First-principles data

GW (G0W0 from PBE) gives tetragonal TiHfO4 [#115] a calculated band gap of 4.00 eV. Experimentally, TiHfO4 (orthorhombic, Pbcn) has an optical gap of 3.42 eV (nanostructure, nanocrystalline sputtered film, allowed indirect transition, optical transmission).
DFT (PBE) gives trigonal WTaN2 [#164] a ΔE_f of -0.57 eV atom⁻¹.
DFT (PBEsol) gives trigonal AlIn2SbAs2 [#156] (+1.6% biaxial (0001) strain at constant perpendicular cell length) an E(ε) − E(0) of 5.494 meV per atom and an average in-plane normal stress (+ tensile, − compressive) of 1.891 GPa.
DFT (PBEsol) gives monoclinic SnSi2O6 [#5] (strained +5.4% in shear between [001] and [010]) an E(ε) − E(0) of 2.845 meV per atom and a shear stress of 1.228 GPa.